Relaxed structures from a DFT study of these cases:
- the reaction Fe* + Hhfac(g) → Fe(hfac)* + H* (on O) at a top Fe atom (originally bonded to 5 O) on bare α-Fe2O3(01-12)
- a top Fe atom (originally bonded to 5 O) carrying 1 hfac (the surface has 1 H on its O atoms) on bare α-Fe2O3(01-12)

They can include metastable forms and reference structures, such as a clean host or a free molecule. Learned potentials proposed many of the starting structures, and made any amorphous part.

A slab (C5F6Fe60H2O92), relaxed in r2SCAN+rVV10 with the first 50 atoms held:
165
Lattice="11.3597 0 0 0.7456 11.8824 0 0 0 30" pbc="T T F"
O 6.756 0.322 6.004
O 8.846 2.264 6
O 2.361 2.699 6.004
O 4.451 4.641 6
O 9.326 5.075 6.004
O 11.416 7.017 6
O 4.932 7.452 6.004
O 7.021 9.393 6
O 11.896 9.828 6.004
O 2.627 11.77 6
Fe 8.543 0.451 6.428
Fe 1.007 1.45 6.427
Fe 4.148 2.827 6.428
Fe 7.972 3.827 6.427
Fe 11.113 5.204 6.428
Fe 3.577 6.203 6.427
Fe 6.718 7.58 6.428
Fe 10.542 8.58 6.427
Fe 2.323 9.957 6.428
Fe 6.147 10.956 6.427
O 10.634 0.677 7.007
O 4.448 0.952 7.003
O 6.24 3.054 7.007
O 11.413 3.328 7.003
O 1.845 5.43 7.007
O 7.018 5.705 7.003
O 8.81 7.807 7.007
O 2.623 8.081 7.003
O 4.415 10.183 7.007
O 9.588 10.458 7.003
Fe 2.974 0.043 7.816
Fe 6.285 1.32 7.816
Fe 9.939 2.419 7.816
Fe 1.891 3.697 7.816
Fe 5.544 4.796 7.816
Fe 8.855 6.073 7.816
Fe 1.149 7.172 7.816
Fe 4.461 8.45 7.816
Fe 8.114 9.549 7.816
Fe 11.426 10.826 7.816
O 8.187 1.076 8.26
O 1.725 1.498 8.261
O 3.792 3.453 8.26
O 8.69 3.874 8.261
O 10.757 5.829 8.26
O 4.295 6.251 8.261
O 6.363 8.206 8.26
O 11.26 8.627 8.261
O 1.968 10.582 8.26
O 6.865 11.004 8.261
O 5.606 1.512 9.611
O 10.475 1.958 9.606
O 1.213 3.894 9.609
O 6.074 4.333 9.609
O 8.174 6.266 9.602
O 1.681 6.707 9.609
O 3.785 8.646 9.608
O 8.642 9.089 9.608
O 10.746 11.022 9.604
O 4.256 11.462 9.61
Fe 8.85 0.634 9.984
Fe 0.998 1.811 9.988
Fe 4.453 3.012 9.986
Fe 7.956 4.19 9.985
Fe 11.421 5.389 9.984
Fe 3.564 6.567 9.983
Fe 7.033 7.764 9.98
Fe 10.519 8.944 9.984
Fe 2.631 10.14 9.985
Fe 6.138 11.319 9.987
O 8.099 2.429 10.748
O 1.142 0.051 10.752
O 2.908 2.168 10.754
O 9.869 4.546 10.752
O 3.704 4.809 10.752
O 5.475 6.925 10.754
O 10.667 7.182 10.751
O 1.079 9.294 10.751
O 6.282 9.563 10.765
O 8.048 11.671 10.765
Fe 3.071 0.408 11.516
Fe 6.541 1.587 11.523
Fe 10.019 2.785 11.506
Fe 2.145 3.977 11.522
Fe 5.625 5.16 11.516
Fe 9.124 6.33 11.53
Fe 1.217 7.53 11.514
Fe 4.728 8.717 11.519
Fe 8.183 9.924 11.547
Fe 11.691 11.091 11.514
O 4.945 0.255 11.915
O 9.801 0.712 11.879
O 0.541 2.645 11.89
O 5.398 3.086 11.896
O 7.502 5.024 11.896
O 0.992 5.466 11.911
O 3.102 7.395 11.889
O 7.969 7.836 11.87
O 10.068 9.772 11.884
O 3.578 10.212 11.898
O 2.324 0.718 13.242
O 7.218 1.139 13.238
O 9.289 3.093 13.234
O 2.815 3.524 13.242
O 4.882 5.48 13.235
O 11.849 7.853 13.238
O 0.99 10.648 13.241
O 9.743 5.911 13.269
O 5.392 8.282 13.253
O 7.466 10.162 13.331
Fe 7.324 8.058 13.64
Fe 9.12 0.934 13.66
Fe 1.081 2.188 13.68
Fe 4.719 3.274 13.689
Fe 8.066 4.582 13.694
Fe 11.606 5.67 13.704
Fe 3.616 6.898 13.66
Fe 10.605 9.298 13.67
Fe 2.874 10.447 13.669
Fe 6.25 11.637 13.714
O 9.95 11.079 14.442
O 10.965 1.284 14.487
O 4.771 1.545 14.496
O 6.562 3.664 14.488
O 0.373 3.926 14.497
O 2.155 6.027 14.504
O 7.315 6.338 14.508
O 9.11 8.425 14.469
O 2.943 8.676 14.487
O 4.747 10.761 14.512
Fe 4.898 8.877 15.035
Fe 3.048 0.779 15.076
Fe 6.855 1.787 15.064
Fe 10.01 3.134 15.08
Fe 2.453 4.158 15.071
Fe 5.608 5.524 15.066
Fe 1.204 7.889 15.072
Fe 11.992 11.297 15.092
Fe 8.34 10.334 15.228
Fe 9.353 6.561 15.255
O 8.643 1.892 15.485
O 2.167 2.338 15.501
O 4.246 4.281 15.487
O 9.109 4.683 15.468
O 11.205 6.65 15.48
O 4.731 7.082 15.528
O 11.696 9.456 15.503
O 2.434 11.406 15.485
O 7.302 11.849 15.479
O 6.767 9.021 15.654
H 7.062 8.376 16.315
O 9.076 9.997 17.045
O 8.748 7.155 17.089
F 11.054 11.772 17.234
C 10.022 9.682 17.792
C 9.578 7.287 18.036
F 10.63 5.161 18.081
C 10.948 10.839 18.224
C 10.26 8.441 18.394
F 0.822 10.439 18.528
C 9.876 5.993 18.818
F 8.735 5.362 19.112
H 11.02 8.377 19.158
F 10.435 11.47 19.284
F 10.531 6.224 19.966

A slab (C5F6Fe60H2O92), relaxed in r2SCAN+rVV10 with the first 50 atoms held:
165
Lattice="11.3597 0 0 0.7456 11.8824 0 0 0 30" pbc="T T F"
O 6.756 0.322 6.004
O 8.846 2.264 6
O 2.361 2.699 6.004
O 4.451 4.641 6
O 9.326 5.075 6.004
O 11.416 7.017 6
O 4.932 7.452 6.004
O 7.021 9.393 6
O 11.896 9.828 6.004
O 2.627 11.77 6
Fe 8.543 0.451 6.428
Fe 1.007 1.45 6.427
Fe 4.148 2.827 6.428
Fe 7.972 3.827 6.427
Fe 11.113 5.204 6.428
Fe 3.577 6.203 6.427
Fe 6.718 7.58 6.428
Fe 10.542 8.58 6.427
Fe 2.323 9.957 6.428
Fe 6.147 10.956 6.427
O 10.634 0.677 7.007
O 4.448 0.952 7.003
O 6.24 3.054 7.007
O 11.413 3.328 7.003
O 1.845 5.43 7.007
O 7.018 5.705 7.003
O 8.81 7.807 7.007
O 2.623 8.081 7.003
O 4.415 10.183 7.007
O 9.588 10.458 7.003
Fe 2.974 0.043 7.816
Fe 6.285 1.32 7.816
Fe 9.939 2.419 7.816
Fe 1.891 3.697 7.816
Fe 5.544 4.796 7.816
Fe 8.855 6.073 7.816
Fe 1.149 7.172 7.816
Fe 4.461 8.45 7.816
Fe 8.114 9.549 7.816
Fe 11.426 10.826 7.816
O 8.187 1.076 8.26
O 1.725 1.498 8.261
O 3.792 3.453 8.26
O 8.69 3.874 8.261
O 10.757 5.829 8.26
O 4.295 6.251 8.261
O 6.363 8.206 8.26
O 11.26 8.627 8.261
O 1.968 10.582 8.26
O 6.865 11.004 8.261
O 5.606 1.512 9.611
O 10.474 1.958 9.606
O 1.214 3.894 9.608
O 6.074 4.333 9.609
O 8.174 6.266 9.602
O 1.68 6.708 9.61
O 3.784 8.647 9.609
O 8.643 9.089 9.608
O 10.746 11.022 9.606
O 4.256 11.463 9.611
Fe 8.849 0.635 9.984
Fe 0.998 1.812 9.988
Fe 4.453 3.013 9.986
Fe 7.956 4.191 9.984
Fe 11.421 5.389 9.984
Fe 3.564 6.567 9.983
Fe 7.033 7.763 9.98
Fe 10.519 8.944 9.983
Fe 2.63 10.14 9.984
Fe 6.138 11.32 9.986
O 8.098 2.429 10.748
O 1.141 0.052 10.752
O 2.907 2.167 10.755
O 9.869 4.546 10.752
O 3.704 4.809 10.751
O 5.475 6.926 10.754
O 10.668 7.183 10.75
O 1.08 9.296 10.751
O 6.281 9.563 10.765
O 8.047 11.671 10.765
Fe 3.071 0.408 11.515
Fe 6.54 1.588 11.521
Fe 10.018 2.786 11.506
Fe 2.145 3.978 11.521
Fe 5.625 5.16 11.515
Fe 9.124 6.33 11.53
Fe 1.217 7.529 11.513
Fe 4.727 8.715 11.519
Fe 8.182 9.924 11.546
Fe 11.69 11.092 11.513
O 4.945 0.255 11.915
O 9.8 0.712 11.88
O 0.539 2.644 11.889
O 5.397 3.086 11.896
O 7.502 5.024 11.897
O 0.99 5.466 11.911
O 3.102 7.395 11.89
O 7.968 7.836 11.87
O 10.069 9.772 11.885
O 3.578 10.213 11.897
O 2.325 0.718 13.242
O 7.216 1.141 13.237
O 9.289 3.095 13.234
O 2.815 3.524 13.242
O 4.883 5.481 13.234
O 11.85 7.855 13.238
O 0.989 10.651 13.242
O 9.743 5.912 13.271
O 5.392 8.284 13.252
O 7.466 10.164 13.332
Fe 7.323 8.059 13.64
Fe 9.118 0.935 13.66
Fe 1.08 2.187 13.679
Fe 4.717 3.276 13.689
Fe 8.067 4.583 13.695
Fe 11.607 5.672 13.703
Fe 3.616 6.899 13.662
Fe 10.605 9.297 13.67
Fe 2.873 10.449 13.668
Fe 6.251 11.639 13.713
O 9.95 11.079 14.442
O 10.964 1.285 14.488
O 4.771 1.546 14.495
O 6.562 3.665 14.489
O 0.374 3.927 14.496
O 2.153 6.029 14.503
O 7.316 6.339 14.507
O 9.11 8.427 14.469
O 2.942 8.678 14.486
O 4.747 10.764 14.511
Fe 4.897 8.879 15.035
Fe 3.048 0.78 15.076
Fe 6.855 1.788 15.064
Fe 10.011 3.135 15.08
Fe 2.451 4.158 15.071
Fe 5.608 5.525 15.065
Fe 1.205 7.89 15.071
Fe 11.991 11.299 15.092
Fe 8.34 10.334 15.23
Fe 9.353 6.562 15.254
O 8.642 1.894 15.485
O 2.168 2.338 15.502
O 4.245 4.284 15.486
O 9.111 4.685 15.471
O 11.205 6.653 15.479
O 4.731 7.084 15.527
O 11.695 9.458 15.502
O 2.432 11.407 15.484
O 7.302 11.851 15.478
O 6.766 9.022 15.655
H 7.06 8.376 16.315
O 9.077 9.999 17.045
O 8.753 7.162 17.088
F 11.051 11.776 17.233
C 10.023 9.686 17.794
C 9.585 7.29 18.034
F 10.708 5.2 18.088
C 10.946 10.845 18.225
C 10.263 8.445 18.396
F 0.82 10.449 18.532
C 9.895 5.993 18.807
F 8.769 5.317 19.048
H 11.024 8.382 19.159
F 10.43 11.477 19.283
F 10.498 6.23 19.982

A slab (C5F6Fe60H2O92), relaxed in r2SCAN+rVV10 with the first 50 atoms held:
165
Lattice="11.3597 0 0 0.7456 11.8824 0 0 0 30" pbc="T T F"
O 6.756 0.322 6.004
O 8.846 2.264 6
O 2.361 2.699 6.004
O 4.451 4.641 6
O 9.326 5.075 6.004
O 11.416 7.017 6
O 4.932 7.452 6.004
O 7.021 9.393 6
O 11.896 9.828 6.004
O 2.627 11.77 6
Fe 8.543 0.451 6.428
Fe 1.007 1.45 6.427
Fe 4.148 2.827 6.428
Fe 7.972 3.827 6.427
Fe 11.113 5.204 6.428
Fe 3.577 6.203 6.427
Fe 6.718 7.58 6.428
Fe 10.542 8.58 6.427
Fe 2.323 9.957 6.428
Fe 6.147 10.956 6.427
O 10.634 0.677 7.007
O 4.448 0.952 7.003
O 6.24 3.054 7.007
O 11.413 3.328 7.003
O 1.845 5.43 7.007
O 7.018 5.705 7.003
O 8.81 7.807 7.007
O 2.623 8.081 7.003
O 4.415 10.183 7.007
O 9.588 10.458 7.003
Fe 2.974 0.043 7.816
Fe 6.285 1.32 7.816
Fe 9.939 2.419 7.816
Fe 1.891 3.697 7.816
Fe 5.544 4.796 7.816
Fe 8.855 6.073 7.816
Fe 1.149 7.172 7.816
Fe 4.461 8.45 7.816
Fe 8.114 9.549 7.816
Fe 11.426 10.826 7.816
O 8.187 1.076 8.26
O 1.725 1.498 8.261
O 3.792 3.453 8.26
O 8.69 3.874 8.261
O 10.757 5.829 8.26
O 4.295 6.251 8.261
O 6.363 8.206 8.26
O 11.26 8.627 8.261
O 1.968 10.582 8.26
O 6.865 11.004 8.261
O 5.608 1.514 9.609
O 10.471 1.963 9.607
O 1.211 3.894 9.608
O 6.077 4.333 9.609
O 8.176 6.266 9.611
O 1.681 6.709 9.607
O 3.782 8.646 9.607
O 8.642 9.081 9.606
O 10.744 11.017 9.596
O 4.256 11.462 9.61
Fe 8.853 0.626 9.979
Fe 0.995 1.809 9.987
Fe 4.455 3.009 9.985
Fe 7.957 4.192 9.985
Fe 11.419 5.392 9.984
Fe 3.563 6.569 9.985
Fe 7.026 7.768 9.987
Fe 10.519 8.945 9.984
Fe 2.637 10.145 9.984
Fe 6.141 11.317 9.988
O 1.136 0.051 10.749
O 2.903 2.165 10.754
O 8.102 2.431 10.757
O 9.869 4.548 10.763
O 3.709 4.807 10.752
O 5.475 6.923 10.752
O 10.67 7.182 10.753
O 1.084 9.298 10.751
O 6.275 9.56 10.756
O 8.047 11.671 10.759
Fe 3.064 0.397 11.521
Fe 6.547 1.584 11.522
Fe 10.011 2.793 11.513
Fe 2.15 3.968 11.509
Fe 5.627 5.166 11.512
Fe 9.114 6.347 11.53
Fe 1.223 7.542 11.514
Fe 4.715 8.728 11.525
Fe 8.193 9.908 11.541
Fe 11.704 11.073 11.528
O 4.944 0.261 11.906
O 9.801 0.702 11.853
O 0.528 2.646 11.898
O 5.402 3.085 11.894
O 7.504 5.015 11.906
O 1.005 5.464 11.892
O 3.105 7.396 11.889
O 7.967 7.838 11.899
O 10.08 9.772 11.882
O 3.566 10.221 11.907
O 2.317 0.726 13.233
O 2.816 3.525 13.234
O 4.895 5.47 13.246
O 11.851 7.855 13.241
O 5.378 8.27 13.242
O 7.226 1.159 13.251
O 9.261 3.051 13.286
O 9.776 5.885 13.254
O 7.478 10.201 13.268
O 0.955 10.673 13.272
Fe 9.133 0.886 13.606
Fe 1.085 2.164 13.675
Fe 4.707 3.313 13.668
Fe 8.035 4.562 13.703
Fe 11.681 5.693 13.674
Fe 3.641 6.935 13.679
Fe 7.294 8.067 13.703
Fe 10.616 9.35 13.695
Fe 2.82 10.428 13.699
Fe 6.242 11.605 13.685
O 10.908 1.325 14.486
O 4.767 1.557 14.487
O 6.574 3.638 14.514
O 0.401 3.95 14.483
O 2.169 6.028 14.494
O 7.345 6.306 14.513
O 9.145 8.402 14.485
O 2.935 8.679 14.489
O 4.729 10.779 14.497
O 9.896 11.084 14.454
Fe 6.726 1.752 15.04
Fe 10.085 3.185 15.045
Fe 3.046 0.759 15.07
Fe 2.461 4.153 15.073
Fe 5.607 5.54 15.086
Fe 9.422 6.54 15.104
Fe 1.215 7.904 15.073
Fe 5.003 8.91 15.067
Fe 8.23 10.243 15.262
Fe 11.934 11.338 15.258
O 2.156 2.329 15.479
O 4.251 4.279 15.492
O 9.149 4.695 15.501
O 11.218 6.657 15.501
O 4.716 7.09 15.504
O 6.79 9.018 15.478
O 11.691 9.457 15.5
O 2.43 11.398 15.46
O 7.28 11.842 15.491
O 8.596 1.905 15.704
H 8.886 1.191 16.293
O 9.143 10.153 17.036
O 10.574 0.103 17.073
F 8.772 7.527 17.315
C 9.868 9.584 17.869
C 11.536 11.346 18.148
C 9.466 8.154 18.296
F 1.691 0.116 18.422
F 10.52 7.397 18.597
C 10.952 10.156 18.552
C 0.503 0.105 19.042
F 0.168 1.375 19.309
F 8.664 8.202 19.367
H 11.353 9.644 19.414
F 1.403 11.348 20.211
